## triclinic SbAsV2O8 (space group P1)
HSEsol results
computed lowest direct bandgap: 2.296 eV

## hexagonal Cd4CuAs3 (space group P-6m2), at 1.5 GPa
DFT (PBEsol) results
density of states within about 0.2 eV of the Fermi energy: 0.333 states/eV per atom

## Al2SiO5 (space group Cmcm)
DFT (PBEsol) results
ρ: 3.622 g/cm^3
avg. NN distance r_NN: 1.782 Å
lattice parameter a: 3.551 Å
lattice parameter b: 9.206 Å
c-axis lattice parameter: 9.089 Å
shortest distance between aluminum and a neighbouring atom: 1.815 Å
measured: Al2SiO5 (andalusite, Pnnm): density = 3.2 g/cm³

## tetragonal ordered ZnSe0.25Te0.75 (space group I-42m)
r2SCAN meta-GGA results
reciprocal of the direction-averaged inverse hole effective mass: 0.239 m0